At the SCAN0 level, RbZnSb in P-6m2 (on the lattice of KZnSb) shows a calculated VBM–CBM gap of 1.92 eV.

At the DFT-r2SCAN level, Ti2V3Pd in R-3m (on the lattice of Ti2V3Ni) shows a calculated VBM–CBM gap of 0.00 eV.